According to PET-OMat-S (machine-learned potential), Sn-site Ga (Ga_{Sn}) in tetragonal Cs₂ZnSnTe₄ [I4̄2m] (1/4 substitution) has a substitution energy of 0.14 eV.
At the DFT-PBEsol level, the (110) surface of TaNiAl2 [P4/mmm] (6.0 Å film) shows a work function of 4.51 eV.
At the DFT (r2SCAN) level, Ti-site Nb (Nb_{Ti}) (next to 6 Al, 2 Cu and 4 Ti) in orthorhombic Ti₆CuAl₅ [Cmmm] (1/18 substitution) shows a density of states within about 0.4 eV of the Fermi level of 0.821 states/eV per atom.
At the DFT-PBEsol level, the (010) surface of BiGaSe3 [P21/m] (11.7 Å film) shows a mean distance to the nearest neighbour of 2.525 Å, a distance between the film's outermost nuclei of 10.80 Å and a shortest distance between two atoms of 2.371 Å.
According to hybrid DFT (HSE06), Y-site Bi (Bi_{Y}) (3-fold site) in hexagonal Y₃InN₂ [P6₃/mmc] (1/18 substitution) has a density of states within about 0.4 eV of the Fermi level of 0.245 states/eV per atom.
At the BEEF-vdW level, Rh4InSe8 [F-43m] (remark: doubtful: it includes the strain energy of another functional's geometry) shows an energy of formation of -0.38 eV per atom.
At the DFT-PBEsol level, the (112̄0) facet of trigonal Cs₃RbNa₂As₂ [P3m1] (t_film = 10.8 Å) shows an ionization potential of 2.48 eV.
At the hybrid DFT (HSE06) level, Mo substituting for Sr (12-fold site) in Ruddlesden–Popper Sr3Ti2O7 [I4/mmm] (8.33% Mo) (remark: doubtful: two programs disagree under PBEsol) shows a largest spin moment on one atom of 2.795 μB.
According to SevenNet-0 (machine-learned potential), Ti2Pt2S5O3 [Cm] has a highest zone-centre vibration of the computed cell of 851.2 cm⁻¹.
At the DFT-PBEsol level, the (010) surface of RbCO2 [Pbam] (5.6 Å film) shows a surface energy of 1.39 J/m².
At the HSE12s level, Pt-site Ag (Ag_{Pt}) (site 1 of 3) in orthorhombic Ba₂Pt₄Ga₃Sb [C222] (1/12 substitution) shows a density of states within about 0.4 eV of the Fermi level of 0.326 states/eV per atom.
According to hybrid DFT (HSE06), a neutral Cu interstitial defect (Cuᵢ) in rhombohedral CaAgF₃ [R3c] (30-atom supercell, referenced to the pure elements) (remark: doubtful: it includes the strain energy of another functional's geometry) has a defect formation energy of 2.92 eV.